Within r2SCAN+rVV10, vacancy-compensated Er-doped ZrO2 in the antipolar Pbca structure, 6.25% Er on cation sites, 1.56% V_O on O sites (clamped to the polar phase's (111) plane at +2% biaxial strain, in its own lowest orientation, one quasi-random Zr30Er2O63 cell) is found to have an average effective coordination number of Er of 6.4, a mean bond length around Er of 2.270 Å, an average effective coordination number of Zr of 6.7, a mean bond length around Zr of 2.159 Å, an average effective coordination number of O of 3.4 and a mean bond length around O of 2.163 Å.